With r²SCAN+rVV10 with HSE06 band edges, we obtain for substitutional oxygen (O_Te) in trigonal Te (P3121) (using elemental reference phases for the atomic chemical potentials) (remark: an unsure finite-size correction; not checked against measurements) a formation energy (EF = Eg/2) of -0.11 eV and an energetically most favorable charge state, Fermi level halfway between VBM and CBM of 0.00 e. Calculations on an O atom (bonded to 1 In and 2 Ga; 3.40 Å from the defect) at interstitial H (charge -1; as a hydroxyl; nearest metals Zn at 2.3 Å, Ga at 2.4 Å, Ga at 2.4 Å, In at 2.8 Å and In at 2.9 Å) in In-Ga-Zn oxide (amorphous, 2:2:1 metal atomic ratio) with LAK on r²SCAN geometries (remark: such values missed their lab check; a learned potential made the glass; it may ionize in a larger cell; metals trap two of the electrons, and in HSE06 such forms are almost never as stable as charge +1) yield a C_Q (e²qQ/h) of ¹⁷O of 4.48 MHz. With transition-state theory on ωB97M-V//r²SCAN+rVV10, we obtain for the reaction O-H* + Ru(EtCp)2 → O-Ru(EtCp)* + EtCpH (Ru(EtCp)2 = bis(ethylcyclopentadienyl)ruthenium) at a full inhibitor layer of bis(dimethylamino)dimethylsilane (bound by SiMe2(NMe2)2 + H* → SiC4H12N* + C2H7N; 0.7 per nm²) on methyl-terminated amorphous SiO2 with residual OH (2.8 Si-CH3 and 1.4 OH per nm²), a model of SiOCH (1.45 nm² supercell, gas pressure 10 Pa) (remark: not checked against measurements; one patch of a glass that a learned potential made; the slab may have a lower form; with estimated vibrations) an EA (Arrhenius) for volatile product desorption at 250 °C of 1.19 eV and a log10 k in s⁻¹ for the product desorption step at 250 °C of 7.8. With r²SCAN, we obtain for an In atom (neighbours O at 2.03, 2.09, 2.10, 2.19 and 2.29 Å; nearest metal Zn at 3.12 Å; 4.39 Å from the defect) at an O vacancy (charge +1; the missing O was bonded to 3 Ga; nearest metals Ga at 1.8 Å, Ga at 2.4 Å, Ga at 2.8 Å, Ga at 2.9 Å and Ga at 3.1 Å) in In-Ga-Zn oxide (amorphous, 1:4:1 metal atomic ratio) (remark: not checked against measurements; a learned potential made the glass; this method's Ga and In couplings were 30 to 70% too small in two measured radicals; the isotropic part lacks core polarization; this form is never the stable one in HSE06) an A_iso(¹¹⁵In) of 66.0 MHz, a principal hyperfine parameter Aii of ¹¹⁵In (smallest in magnitude) of 62.8 MHz, a ¹¹⁵In hyperfine coupling tensor principal component (intermediate in magnitude) of 63.5 MHz and a principal value of A(¹¹⁵In) with the largest magnitude of 71.6 MHz. Calculations on interstitial H in amorphous In-Ga-Zn oxide (In:Ga:Zn = 4:2:3) (168-atom sample no. 3) with HSE06 (relaxed in HSE06) + transition-state theory with r²SCAN prefactors (remark: a learned potential made the glass; the activation energy is too high, to judge by measurements; corrected for the glass's own relaxation) yield a log10 of the defect diffusion coefficient in cm²/s for charge state +1 at 100 °C of -18.5, a log10 of the defect diffusion coefficient in cm²/s for charge state +1 at 200 °C of -14.8, a log10 of the defect diffusion coefficient in cm²/s for charge state +1 at 300 °C of -12.3 and a log10 of the defect diffusion coefficient in cm²/s for charge state +1 at 400 °C of -10.6. Calculations on atomic H adsorbed on Ru(0001) precovered with 2.0 tmm per nm² (1.02 nm² cell, tmm: trimethylenemethane) with rev-vdW-DF2 yield a minimum adsorbate–surface H–Ru distance of 1.90 Å. Calculations on Ge on N's site in wurtzite GaN (P63mc) (charge +2, spin 3/2, about C3v symmetry, nucleus: N with 4 Ga at 1.90 to 1.97 Å, 3.2 Å from the atom with the most spin, mean of 3 alike) with PBEsol on HSE06 geometries yield a ¹⁴N isotropic hyperfine coupling constant of 3.08 MHz, a ¹⁴N anisotropic hyperfine constant b (A∥ = a + 2b) of 1.55 MHz, a quadrupolar coupling constant CQ for nitrogen-14 of 0.53 MHz and a Voronoi atomic spin population ρ of 0.090 electrons. With r²SCAN+rVV10, we obtain for the reaction Hf-O + H2 → Hf-H + H-O of one molecule with one Hf-O bond in amorphous HfO2 (at one 2.35 Å bond picked for a low transition state, with the attacked Hf bonded to 6 O, and the leaving O to 3 Hf at angles of 101° and 139° to the bond) (remark: barely checked against measurements; a learned potential made the glass; probably about 0.2 eV too low, to judge by coupled cluster on molecules; the search is unsure in glasses with a metal) a transition-state energy relative to the gas-phase molecule and pristine glass of 0.79 eV and an energy barrier relative to the most stable pre-reaction complex at the bond of 0.33 eV. Calculations on the (112) coherent twin boundary in cubic V (Im-3m) (laterally shifted from the ideal geometry, 3% out-of-plane tension, constant-stress work term included) with r²SCAN (remark: not checked against measurements; a lower, probably false magnetic state was set aside) yield a planar fault energy of 216 mJ/m². With r²SCAN, we obtain for an In atom (bonded to 6 O; 3.47 Å from the defect) at an O vacancy holding one H (charge +1; as H on metal; the missing O was bonded to 2 In, 1 Ga and 1 Zn; nearest metals Ga at 1.8 Å, In at 2.1 Å, Zn at 2.5 Å, In at 2.5 Å and In at 3.6 Å) in In-Ga-Zn oxide (amorphous, 2:3:1 metal atomic ratio) (remark: such values missed their lab check, which had only other elements; a learned potential made the glass) a ¹¹⁵In quadrupole coupling C_Q (eQV_zz/h) of 92 MHz and an asymmetry parameter η of the electric field gradient tensor of 0.77. Calculations on Rh(PF3)* on PF3-precovered Rh(111), 3.0 PF3 nm⁻² (supercell area of 1.01 nm²) with rev-vdW-DF2 yield a sum of net atomic Bader charges over the adsorbate of 0.09 e, a change in surface work function after adsorption of -0.01 eV and a largest harmonic frequency of the adsorbed species of 815 1/cm. With r²SCAN+rVV10, we obtain for the etch step (*Si)2(*SiBr)SiBr + Br2(g) → (*Si)2SiBr2 + *SiBr2 (Br2 breaking the Si-Si dimer bond) on dimer-reconstructed Si(100)-(2×1) surface with each dimer atom capped by one Br (1.18 nm² supercell) a zero-point energy contribution to the activation energy from the adsorbed state of -0.01 eV, a ZPE correction to ETS (referenced to separated reactants) of 0.00 eV and a zero-point energy correction to the pre-reaction adsorption energy of 0.01 eV. With r²SCAN+rVV10, we obtain for one Ir atom on free-standing monolayer 1H-MoS2 with three empty S columns about one ring (where it lands) (remark: this method missed its lab check) a perpendicular distance from the mid-plane of the sheet of 1.41 Å. Calculations on the gas-phase reaction GaEt3(OMe2) → GaEt3 + Me2O with a collision-limit estimate on PBE0-D3(BJ) (remark: not checked against measurements; at the collision or kT/h limit) yield a maximum possible log10 k∞ at 300 °C, k∞ in s⁻¹ of 13.1. With ωB97M-V/SMD//B3LYP-D4, we obtain for the cleavage of the Si–H bond in the Si(GeH3)2(SiH3)–H cluster model of SiGe by HF2⁻ in aqueous solution (3 extra explicit H2O, [etchant] = 1 M, associative pathway) (remark: this method missed its lab check) a maximum Gibbs energy rise from the reactants or any minimum to a later transition state at 25 °C of 86.6 kJ/mol, a log10(k_Eyring/s⁻¹) per bond at 25 °C with 1 mol/L etchant of -2.4 and a log_10 of the second-order transition-state theory rate constant per bond in M⁻¹ s⁻¹ (25 °C, dilute limit) of -2.4. Calculations on the uncharged aqueous species [NbO(O2)(OH)(H2O)3] (distorted pentagonal bipyramidal, singlet, ligand bound by 2 O; ligand, in any protonation state: peroxide) with B3LYP-D4/C-PCM with no outer waters yield a harmonic wavenumber of the highest-frequency mode of 3835 1/cm. With r²SCAN-D4//ωB97X-D3(BJ), we obtain for gaseous RuI (name: ruthenium monoiodide) (remark: not checked against measurements; not a one-electron transition, so may not be a spectrum's first strong band; probably a little low, as the bonds to iodine come out too short) a vertical detachment energy of the anion of 1.72 eV. Calculations on CH3I/RhAl(110) with mixed Al/Rh termination with detailed balance with unit sticking on rev-vdW-DF2 (remark: this method missed its lab check on binding energies) yield a log₁₀ of the desorption rate coefficient in s⁻¹ at 200 °C of 6.1, a log₁₀ of the desorption rate coefficient in s⁻¹ at 300 °C of 7.6 and a log₁₀ of the desorption rate coefficient in s⁻¹ at 400 °C of 8.6. With PBE0-D3(BJ)/SMD//B3LYP-D4, we obtain for Si–N bond cleavage by aqueous H2F3⁻ in the silicon nitride cluster model Si(NH2)3-NHSiH3 (3 additional explicit H₂O, etchant at 1 mol L⁻¹, alternative pathway (associative) rather than the lowest found) (remark: this method missed its lab check; ωB97M-V's Si-N barriers are far below those from measured etch rates) a maximum Gibbs energy rise from the reactants or any minimum to a later transition state at 25 °C of 52.2 kJ/mol. Calculations on two-step (AB) thermal ALD of Mo on single-crystal Mo(110), A = MoOCl4, B = CH3OH (doses: 10 Pa for 2 s then 100 Pa for 10 s, with 5 s purges) with a mean-field microkinetic model on optB88-vdW//rev-vdW-DF2 (worse than guessing on published processes) (remark: this model missed its lab check; saturation is unsure, as dense layers rebuild the surface; no growth of Mo, with solid MoCl2 favoured; that may be false, as this functional puts deposition too far uphill; not yet steady) yield a net Mo GPC at 100 °C of 0.00 atoms/nm². Calculations on gaseous Mo(CO)3(PH3)⁺ (doublet, cation of: tricarbonyl(phosphine)molybdenum) with ωB97X-D3(BJ) yield a net atomic charge of molybdenum in the Hirshfeld scheme of 0.54 e, a minimum Hirshfeld fragment charge of one carbonyl ligand of 0.01 e, a max. signed Hirshfeld charge on one CO ligand of 0.10 e, a Hirshfeld partial charge on the phosphine ligand of 0.35 e, a spin population (Hirshfeld) of the molybdenum atom of 0.75 and a minimum stockholder (Hirshfeld) spin population summed over C and O of one carbonyl ligand of 0.06. Calculations on an O atom (bonded to 1 In, 1 Ga and 1 Zn at 1.88 to 2.01 Å) in amorphous InGaZnO4 of low density (5.24 g/cm³) (defect-free, quenched sample 3) with LAK on r²SCAN geometries (remark: such values missed their lab check; a learned potential made the glass) yield a C_Q (e²qQ/h) of ¹⁷O of 5.36 MHz. With PBEsol, we obtain for wurtzite AlN alloyed with Sc at 25% of the cation sites (film orientation (0001), -3% biaxial strain, Al36Sc12N48 simulation cell, one quasi-random structure) (remark: the same calculation in r2SCAN+rVV10 missed its lab check) an electromechanical coupling coefficient k_t² of 6.3 %. With HSE06, we obtain for zirconium hopping between interstitial positions in zinc-blende SiGe (F-43m) (an ordered alloy, path: the lowest for long-range travel, charge 0) (remark: not checked against measurements) an activation barrier for hopping of 2.12 eV, a pressure derivative of the migration barrier, dE_m/dP of 11.9 Å3, a rate of change of the diffusion barrier with equibiaxial tensile strain in the (001) plane, lowest value over orientations of -136 meV/%, a biaxial strain sensitivity of the activation energy for migration, (001) plane, tension positive, signed maximum over orientations of -50 meV/%, a smallest signed change in migration barrier per unit tensile strain over all orientations, uniaxial stress along [110] of -119 meV/% and a max. dE_m/dε over orientations (uniaxial stress ∥ [110], tensile ε > 0) of 45 meV/%. With harmonic transition-state theory on r²SCAN+rVV10//rev-vdW-DF2, we obtain for the reaction CH2NH* → CHNH* + H* on Mo/N-terminated β-Mo2N(001) (remark: the same calculation in rev-vdW-DF2 missed its lab check on barriers) a log10 kf(200 °C) in s⁻¹ of 9.4, a log10 kf(300 °C) in s⁻¹ of 10.1, a log10 kf(400 °C) in s⁻¹ of 10.6, a log10(k_rev/s⁻¹) at 300 °C, per site at unit coverages of 8.7 and a log10 of the fraction of gas-phase collisions with the surface that lead to reaction at 300 °C of 0.0. Calculations on wurtzite AlN with Sc on 20.8% of the cation sites (stress-free, one quasi-random Al38Sc10N48 cell, single domain) with PBEsol yield a piezoelectric coefficient d33 of 14.2 pm/V, a piezoelectric coefficient d31 of -5.4 pm/V, a piezoelectric coefficient d15 of -3.1 pm/V and a film piezoelectric modulus d33,f under substrate clamping, along c of 8.73 pm/V. Calculations on the reaction Hf(OiPr)4 → C12H27HfO4* + H* (by C-H scission; Hf(OiPr)4 = tetraisopropoxohafnium) at a full inhibitor layer of aniline (bound by aniline → C6H6N* + ½ H2; 2.0 per nm²) on bare W(110) surface (1.48 nm² supercell, gas pressure 10 Pa) with transition-state theory on rev-vdW-DF2//r²SCAN+rVV10 (remark: not checked against measurements; assumes that the H is carried off; no path to this product was searched; with estimated vibrations) yield a log10 of the net rate per site in s⁻¹ at 150 °C, ignoring competing reactions of -3.6, a log10 of the net rate per site in s⁻¹ at 250 °C, ignoring competing reactions of -3.3 and a log10 of the net rate per site in s⁻¹ at 350 °C, ignoring competing reactions of -3.7. With r²SCAN + Boltzmann transport with a constant mean free path, we obtain for RbTe6 (C2/c) (r2SCAN structure, axes b < a < c) (remark: this method missed its lab check; without dispersion, so weakly bound layers or chains may lie too far apart; so anisotropic that a polycrystal's value can lie far from the mean; numerically unsure, as it hardly conducts in one direction) a direction-averaged initial slope dρ_H/dB of the ordinary Hall resistivity at 295 K (negative if electron-like) of 67.6 ×10⁻¹⁰ m³/C. Calculations on a free pair of neutral zinc and strontium atoms (lowest-lying state found, measured from the free-atom dissociation limit) with scalar-relativistic ωB97M-V (remark: not checked against measurements) yield an interaction energy at a separation of 3.25 Å of 0.125 eV and an interaction energy at a separation of 3.5 Å of 0.015 eV. With HSE06, we obtain for a hydrogen–hydrogen defect pair (H_i–H_i) in ZB InP (charge-state-specific ground-state geometry) (remark: the pair may not be bound) a minimum principal component of the elastic dipole tensor, charge state +2, Fermi level at the valence band maximum (positive for expansion) of 10.2 eV, a middle of the three eigenvalues of the elastic dipole P, charge state q = +2, Fermi level pinned at the VBM, P > 0 for expansion of 12.4 eV and a maximum eigenvalue of the elastic dipole tensor Pij for q = +2 and EF = E_VBM (positive = expansive) of 15.6 eV. Calculations on aqueous [PtCl6]²⁻ (octahedral, singlet) with ωB97M-V/SMD//B3LYP-D4 with no outer waters yield a WBI(Pt–Cl) of 0.47. With HISS, we obtain for Ge_2O≡Ge dangling bond near the Ge(001)/HfO2 interface (0.3 Å deep in Ge, interface 2, bottom Ge(001)/HfO2 interface) (remark: one site in one model; one charge is only metastable; the same calculation in HSE06 failed its lab check on Si and SiC) an Et − Ev (+1/0), Ge of -0.14 eV.